Calculated properties

GGA-PBEsol gives TiTaNbIr (F-43m) (-0.5% biaxial strain in the (001) plane) (remark: without LO-TO splitting) a highest phonon wavenumber at q = 0 (without LO–TO splitting) of 265 cm^-1.

MS-PBEl predicts that Zr₂TaIn (P4/mmm) has a heat of formation of -0.2 eV per atom.

HSE gives Ba₂H₃Br (P3̄m1) a calculated Eg^dir of 3.446 eV.

DFT-LDA gives YSc₂Ni₃ (P4/mmm) a calculated electronic band gap of 0.0 eV.

HSE gives ordered Hg₀.₅Zn₀.₅S₀.₅Se₀.₅ (P6₃mc) a calculated electronic band gap of 1.2 eV.

CAM-B3LYP predicts that Rb2PdS2 (Immm) (on the lattice of K2PdS2) has a calculated electronic band gap of 5.1 eV.

r²SCAN predicts that Mg7In (Fm-3m) has an average DOS within approximately ±0.2 eV of the Fermi level of 0.398 states/eV per atom.

HSE predicts that Cs₂BrClF₂ (I4mm) has a cell parameter a of 4.297 angstrom, a c lattice constant of 20.35 angstrom, a mass density of 3.704 g/cc, a mean nearest-neighbor separation of 2.554 angstrom and an avg. NN distance (Cl) of 2.222 angstrom.